First-principles data

Calculations on the neutral point defect Va(Al) (site 3 of 3) in orthorhombic IrCoCu2Al4 (space group #35) (32-atom cell, chemical potentials of the pure elements) with PET-OMat-S (machine-learned potential) yield a defect formation energy of 2.5 eV.
With SevenNet-l3i5 (machine-learned potential), we obtain for the neutral point defect Va(N) (next to 4 In and 2 Y) in tetragonal Y2InN3 (space group #139) (30-atom cell, chemical potentials of the pure elements) a defect formation energy of 0.4 eV.